Computed values

## AuRhO2 (space group P63/mmc), neutral Au-on-Rh antisite, 32-atom cell
LDA results
remark: doubtful
net spin moment of the cell: 0.498 μB
largest spin moment on one atom: 0.166 μB

## Ga8PAs6Sb (space group Pm)
HSE06 results
theoretical widest gap near the Fermi level: 0.945 eV
theoretical gap between filled and empty levels: 0.945 eV

## Mg2Pd (space group I4/mcm, no. 140), (100) facet, slab thickness = 9.5 Å
PET-OMat-S (machine-learned potential) results
surface energy: 1.11 J/m2

## Co3NiPt4 (space group P1, no. 1)
r2SCAN results
density of states within about 0.4 eV of the Fermi level: 0.845 states/eV per atom
spin polarisation near the Fermi level: -63.89 %
largest spin moment on one atom: 2.189 μB
energy of mixing from NiPt and CoPt in the C2/m structure: -5.772 meV/atom

## Y2SSe2 (space group Immm, no. 71), (010) facet, slab thickness = 8.4 Å
WC results
electron affinity: 4.01 eV

## Ga4Al2As3Sb3 (space group P3m1, no. 156), neutral Ga-on-As antisite defect (site 3 of 3), periodic cell with 36 atoms
HSE06 results
theoretical widest gap near the Fermi level: 0.388 eV
theoretical gap between filled and empty levels: 0.000 eV

## Mg4Pd3 (space group R-3), Cu substituting for Pd, 1 in 12
HSE06 results
remark: doubtful
density of states within about 0.4 eV of the Fermi level: 0.321 states/eV per atom

## ZrTi2GeO8 (space group Cm, no. 8), neutral O vacancy (site 3 of 8), periodic cell with 36 atoms
r2SCAN results
mean outward shift of the defect site's first shell of neighbours: -0.098 Å
largest shift of a host atom: 0.183 Å

## Mg3Zn8Al (space group Cm), neutral Al-on-Zn antisite (site 2 of 4), 36-atom cell
r2SCAN results
density of states within about 0.4 eV of the Fermi level: 0.272 states/eV per atom

## ZnMoF6 (space group C2/m, no. 12), atomically thin sheet, 1-layer
HSE06 results
electron affinity: 5.47 eV

## Ti6NiBi2 (space group P31m, no. 157), neutral Ti vacancy (13-fold site), periodic cell with 27 atoms
r2SCAN results
density of states within about 0.4 eV of the Fermi level: 1.018 states/eV per atom

## WMo4S8Se2 (space group Cm), P substituting for S (site 4 of 8), 1 in 24
HSE06 results
remark: doubtful: it includes the strain energy of another functional's geometry
substitution energy: 1.69 eV

## Ga2S2Te (space group I41md, no. 109), Ca substitutional on Ga, 25% Ca doping
r²SCAN+SOC results
net spin moment of the cell: 0.969 μB
largest spin moment on one atom: 0.289 μB
largest orbital moment on one atom, in size: 0.022 μB

## La2SbSe (space group R-3m, no. 166), (11-20) facet, slab thickness = 4.4 Å
PBEsol results
work function: 2.92 eV

## YScPd (space group Pnma, no. 62), (001) facet, slab thickness = 12.5 Å
r2SCAN results
surface energy: 1.23 J/m2

## ordered PbS0.2Te0.8 (space group C2/m, no. 12)
PBEsol results
elastic Debye temperature: 189.5 K